HSE06 + Boltzmann transport with a constant mean free path run on YPtGe₂ in Immm, No. 71, relaxed using the r2SCAN functional, a the shortest axis and c the longest (remark: not checked against measurements) finished: transverse orbital magnetoresistance ratio averaged over three axes for field times mean free path of 100 T nm = 3.1 %, transverse orbital magnetoresistance ratio averaged over three axes for field times mean free path of 1000 T nm = 67 %, longitudinal orbital MR ratio [ρ(B) − ρ(0)]/ρ(0) at Bℓ = 100 T nm, three-axis mean = 1.5 %, longitudinal orbital MR ratio [ρ(B) − ρ(0)]/ρ(0) at Bℓ = 1000 T nm, three-axis mean = 26 %